CsRbTe2 in Pmc21, no. 26 / DFT-HSE06 (remark: doubtful: it includes the strain energy of another functional's geometry) / enthalpy of mixing ΔH_mix from the Pbam end members CsTe and RbTe: 5.258 meV atom⁻¹